When a random alloy of MoIr0.5Rh0.5 [Pmma] is calculated with DFT-r2SCAN, the formation enthalpy is -0.3 eV atom⁻¹. When monoclinic Sr₃CuIrO₆(111̄) [C2/c, #15] (Sr-terminated, with Sr and 2 O beneath) is calculated with DFT-r2SCAN, the theoretical surface band gap is 0.34 eV. When orthorhombic La₂NBr₂F [Ibam, #72] is calculated with r2SCAN with HSE06 band edges, the p-type Fermi-level pinning energy relative to the valence band maximum is 1.62 eV and the depth of the n-type pinning level below E_C is -0.13 eV. When monoclinic Na₂Mn(NH₂)₄(010) [P2₁/c, #14] (terminated by a half-occupied layer of H, with H, H, N, H, N, Na, H, Mn, N, NaH, H, N, H, H, N, H, NaH, N, Mn, H, Na, N, H, N, H, H, 2 H and H beneath, from the bulk band edges) is calculated with DFT-HSE06, the E_vac − E_CBM is 1.4 eV. When Cr at infinite dilution in tetragonal RuO₂ [P4₂/mnm, #136] is calculated with DFT-r2SCAN (remark: it replaces Ru), the enthalpy of solution at saturation is 0.19 eV, the change in volume on solute incorporation is -2.6 Å³ per solute atom and the magnetic moment of the solute atom is 2.1 μB. When La incorporated on the Ba sublattice in orthorhombic Ba₂TiS₄ [Pnma, #62] (site 4c at 0.02 0.25 0.17, in the growth that favours it most) is calculated with r2SCAN+rVV10 with HSE06 band edges (remark: further charges may be stable), the E_form (E_F at midgap) is -0.05 eV. We ran DFT-r2SCAN on a neutral Ag vacancy defect in rhombohedral SrAg₄Sb₂ [R3̄m, #166] (site 6c at 0 0 0.14, Ag-rich) and found that its E_form is 0.1 eV. When a neutral La vacancy defect in orthorhombic La₆BO₆N₃ [Cmcm, #63] (site 4c at 0 0.05 0.25, La-rich) is calculated with DFT-r2SCAN, the formation energy of the unrelaxed defect is 11.70 eV. We ran r2SCAN+rVV10 with HSE06 band edges on interstitial H in GeAsSe [Pnna] and found that its emission linewidth at room temperature for hole capture by the -1 charge state is 0.34 eV. We ran r2SCAN+rVV10 with HSE06 band edges on a native P interstitial in orthorhombic Sr₃AlP₃ [Cmce, #64] (in the growth that favours it most) and found that its E_form (E_F at midgap) is 2.02 eV. We ran DFT-r2SCAN on monoclinic SrInTaO₅(102̄) [C2/c, #15] (O-terminated, with O and SrInTaO beneath) and found that its energy of occupied surface states above the valence band maximum is 0.37 eV, its depth of empty surface states below the conduction band minimum is 0.78 eV and its tensile surface stress τ averaged over in-plane directions is 1.5 N/m. We ran DFT-r2SCAN on a neutral Fe vacancy defect in orthorhombic FeCo₂B [Pnma, #62] (Fe-rich) and found that its formation energy of the unrelaxed defect is 1.94 eV and its ΔM_tot is -2.8 μB. We ran DFT-HSE06 on the vacancy-O pair (Vac_Si–Oᵢ) in β-Si₃N₄ [P6₃/m, #176] (remark: the host may rearrange around v_Si–O_i(-5); v_Si–O_i(-5) may not be converged; v_Si–O_i can rearrange into a lower defect; v_Si can rearrange into a lower defect; the host may rearrange around O_i(-2)) and found that its binding energy of the complex for (Vac_Si–Oᵢ)′′′′′ from Vac_Si′′′ + Oᵢ′′ (positive = bound) is -1.02 eV. When tetragonal Ag₂AlBS₄(110) [I4̄, #82] (S-terminated, with AgB beneath, from the bulk band edges) is calculated with DFT-r2SCAN, the E_vac − E_CBM is 3.5 eV. We ran DFT-HSE06 on Al on Zr's site in HfZrO4 [P-4m2] and found that its charge-state transition level (+/-) referenced to the VBM is 1.46 eV and its charge-state transition level (+/-) under the CBM is 4.49 eV. We ran DFT-HSE06 on C diffusing interstitially in monoclinic HfO₂ (2- charge state) and found that its migration barrier within the (1 0 0) plane is 2.12 eV.